DFT results

compound	symmetry	system	theory	remark	result
gas-phase reaction [InMe2(vinyl)]2 → 2 InMe2(vinyl)	-	-	a collision-limit estimate on ωB97M-V//PBE0-D3(BJ)	not checked against measurements	maximum possible log10 k∞ at 200 °C, k∞ in s⁻¹ 10.3; maximum possible log10 k∞ at 300 °C, k∞ in s⁻¹ 11.9; maximum possible log10 k∞ at 400 °C, k∞ in s⁻¹ 13.0
Ir(111), with a quarter layer of O in fcc hollows (2×2)	-	surface Ir atom (bonded to O and 9 Ir, and to S of the adsorbate; 1.1 Å below the adsorbate-free surface's top heavy atom; one of 3 alike) beside reacted COS (split into CO (on Ir) and S (on Ir)), coverage 0.98 per nm²	r2SCAN ΔSCF on r2SCAN+rVV10 geometries	its lab check passed, but had no case like this; other products may be lower	Fermi-referenced Ir 4f7/2 XPS binding energy calibrated to a single measured peak 60.99 eV; Ir 4f7/2 CLS relative to the substrate component 0.18 eV; Ir 4f7/2 BE shift from the substrate line (initial-state part only) 0.06 eV; final-state (screening) contribution to the Ir 4f7/2 binding energy shift from the substrate line 0.12 eV
the reaction WF6(g) + 7/2 SiH4(g) → WSi2(s) + 3/2 SiF4(g) + 7 H2(g)	-	-	optB88-vdW//rev-vdW-DF2	this method missed its lab check, putting depositions too far uphill	electronic energy of reaction -5.73 eV; free energy change of the reaction at 200 °C, 1 bar of each gas -7.80 eV; free energy change of the reaction at 300 °C, 1 bar of each gas -8.19 eV; free energy change of the reaction at 400 °C, 1 bar of each gas -8.59 eV
amorphous SiO2 with 4.1 OH per nm², carrying the product of O-H* + Mo(cht)(CO)3 → O-Mo(CO)3(cht·H)*	-	reaction Mo(CO)3(cht·H)* + H2 → Mo(CO)2(cht·H)(H2)* + CO, simulation cell cross-section 1.45 nm²	r2SCAN+rVV10	not checked against measurements; from a constrained structure, not a true saddle; one patch of a glass that a learned potential made; the slab has a lower form	E_a from the adsorbed state 1.21 eV; E_TS − E(separated reactants) 1.06 eV
hydroxylated monoclinic HfO2(-111), with 2.3 terminal OH and 2.3 bridging OH per nm²	-	surface O atom (bonded to Hf, and to Hf of the adsorbate; accepting an H bond from O; level with the adsorbate-free surface's top heavy atom) beside the adsorbed product of the step O-H* + Hf(OtBu)4 → O-Hf(OtBu)3* + tBuOH, coverage 0.76 per nm²	r2SCAN on r2SCAN+rVV10 geometries	the product may have lower forms	Q_Bader of O (ground state) -1.24 e; q_Bader(O) with the core hole (hole charge included) -0.74 e
C on Se's site in free-standing monolayer WSe2 (2H) under 4% biaxial tension	-	-	r2SCAN+rVV10	-	stable charge state at midgap Fermi level 0.00 e
one He atom on free-standing monolayer h-BN with a triangular nine-atom hole (six B and three N) whose 9 rim atoms each carry one H	-	in the physisorbed state	HSE06-D3(BJ) on r2SCAN+rVV10 geometries	-	calculated band gap at Γ for a periodic sheet of 96 atoms 5.25 eV
a-SiO2 with OH:Si = 1:6 (Si36O75H6 cell)	-	reaction Si-O + NH3 → Si-NH2 + H-O of one molecule with one Si-O bond, attack at the Si of one SiO4 unit, 1.61 Å bond taken as typical, leaving O shared by 2 Si with a bridging angle of 156°	r2SCAN+rVV10	this method missed its lab check on reaction energies; the glass is a bond-switching model	reaction energy relative to the gas-phase molecule and the pristine glass (negative = exothermic) 1.03 eV
Si(001)-(2×1):H surface with SB steps of the rebonded type, bare only at the reaction site	-	reaction SiH2Cl2(g) → SiHCl2* + H* (dissociative adsorption) at the two atoms of the upper terrace's last dimer (bare Si and bare Si), periodic surface cell, 4.73 nm²	transition-state theory on HSE06-D3(BJ)//r2SCAN+rVV10 with a ωB97M-V cluster correction	r2SCAN+rVV10 missed its lab check on barriers	log10 of the surface reaction rate constant in s⁻¹, starting from the adsorbed state, at 800 °C 10.3; log10 of the surface reaction rate constant in s⁻¹, starting from the adsorbed state, at 1000 °C 10.4
Ga2O3 in the amorphous phase	-	O atom (bonded to 3 Ga; 3.80 Å from the defect) at interstitial H (charge +1; as a hydroxyl; nearest metals Ga at 2.4 Å, Ga at 2.5 Å, Ga at 2.7 Å, Ga at 3.1 Å and Ga at 3.3 Å)	r²SCAN	such values missed their lab check; a learned potential made the glass; includes a lasting rearrangement of the glass	¹⁷O quadrupolar coupling constant C_Q 5.78 MHz; η (EFG) 0.44
clean Au(111)	-	ordered monolayer of the phosphonic acid C8H19O3P (R-PO(OH)2 → RPO3H* + ½ H2, R = octyl), 4.58 molecules/nm², 1 per cell	optB88-vdW on rev-vdW-DF2 geometries	not checked against measurements; noisy by about 0.05 eV; without the herringbone reconstruction	work function Φ of the uncoated substrate 5.46 eV
nickel disilicide	Fm-3m, #225	free-standing [100] nanowire (d = 1.05 nm), 36 atoms per unit cell, composition Ni12Si24, T = 300 K, transport along the wire axis	PBEsol on rescaled r2SCAN geometries	not checked against measurements	ballistic conductance at -0.2 eV relative to the Fermi level 7.68 G₀; ballistic conductance at -0.1 eV relative to the Fermi level 5.60 G₀; ballistic conductance at +0.1 eV relative to the Fermi level 6.58 G₀; ballistic conductance at +0.2 eV relative to the Fermi level 7.47 G₀
4H-carborundum	P6_3mc, #186	defect pair of a Si vacancy and substitutional N on the Si site (V_Si–N_Si), most stable configuration on the diffusion path	r²SCAN	not checked against measurements	relaxation volume for q = -2, E_F at the VBM -8.6 Å3; relaxation volume in charge state -2 with the Fermi level at the conduction band minimum -9.3 Å3
the gas-phase reaction AlMe2Br → AlMeBr + Me	-	-	a collision-limit estimate on CCSD(T)//PBE0-D3(BJ)	not checked against measurements	maximum possible log10 k∞ at 200 °C, k∞ in s⁻¹ -19.9; maximum possible log10 k∞ at 300 °C, k∞ in s⁻¹ -13.3; maximum possible log10 k∞ at 400 °C, k∞ in s⁻¹ -8.6
the first transition state in the aqueous oxidation of the Si-Si bond of Si(SiH3)F2-SiH3 (a cluster model of silicon) by peracetic acid	-	3 further explicit waters, etchant at 1 mol/L, multistep oxidation; at this point: Si-O forms and H transfer	B3LYP-D4/C-PCM	-	d(Si–Si) for the bond to the leaving group 2.349 Å; magnitude of the imaginary wavenumber 291 cm^-1; length of the forming Si–O bond 2.144 Å; angle between the forming bond and the leaving-group bond 84 deg
SO⁺ + F + 2e⁻ channel in electron ionization of gaseous SOF	-	-	r2SCAN-D4//ωB97X-D3(BJ)	not checked against measurements	thermodynamic threshold energy at 0 K 14.26 eV
NbI2(a) → NbI(a) + I(a) on the Si-terminated (10-12) face of NbSi2	-	-	harmonic transition-state theory on rev-vdW-DF2	this method missed its lab check on barriers	log10(k_rev/s⁻¹) at 300 °C, per site at unit coverages 10.3
anatase-type TiO2 with Si occupying 1 of the Ti sites in 8 formula units	-	stress-free, space group P-42m, the ideal anatase cell's axes a ≤ b, single domain at 0 K and fixed strain	r2SCAN+rVV10 with PBEsol's Born charges and ε∞	this method missed its lab check	directionally averaged static relative permittivity ε_r 36.6; static ε_r (E ∥ a) 43.0; static relative permittivity along the b axis 43.0; static dielectric constant along c 23.8
SnAuNa	Pnma, #62	r²SCAN meta-GGA geometry, axes labelled c, a, b from longest to shortest	HSE06 + Boltzmann transport with a constant mean free path	the same calculation in r2SCAN missed its lab check	apparent charge-carrier density from the modulus of the mean Hall constant at 295 K 2.21 ×10²² cm⁻³; Hall-effect mobility at 295 K per nm of carrier mean free path 1.12 cm²/Vs
RbCu4S3	P4/mmm	r2SCAN structure	r2SCAN + Boltzmann transport with a constant mean free path	not checked against measurements	transverse orbital magnetoresistance Δρ/ρ at Bλ = 100 T nm (averaged over three axes) 0.69 %; transverse orbital magnetoresistance Δρ/ρ at Bλ = 1000 T nm (averaged over three axes) 25 %; longitudinal orbital MR (three-axis average, field × mean free path = 100 T nm) 0.15 %; longitudinal orbital MR (three-axis average, field × mean free path = 1000 T nm) 2.4 %
the gas-phase dissociation GeCl(NH2)3⁺ → Ge(NH2)3⁺ + Cl	-	-	ωB97M-V//ωB97X-D3(BJ)	not checked against measurements	fragmentation energy at 0 K 1.26 eV
TiN (100), bare	-	reaction [C5H7O2]* + Mo(MeCp)(CO)2(NO) → [C5H7O2]Mo(MeCp)(CO)(NO)* + CO (Mo(MeCp)(CO)2(NO) = dicarbonyl(methylcyclopentadienyl)(nitrosyl)molybdenum) at a full inhibitor layer of acetylacetone (enol) (bound by Hacac → C5H7O2* + ½ H2; 3.4 per nm²), simulation cell cross-section 1.78 nm²	r2SCAN+rVV10	not checked against measurements; from a constrained structure, not a true saddle; its electronic state is in doubt	E_a from the adsorbed state 3.79 eV
gas-phase reaction V(CF3)4 → V(CF3)3 + CF3	-	-	r2SCAN-D4//PBE0-D3(BJ)	the functionals disagree widely; a species has a lower, rearranged form	DH_298 (bond dissociation enthalpy) 241.5 kJ mol⁻¹
the gas-phase ion-pair formation e⁻ + SbOCl → SbCl⁺ + O⁻ + e⁻	-	-	r2SCAN-D4//ωB97X-D3(BJ)	not checked against measurements	thermodynamic threshold energy at 0 K 11.50 eV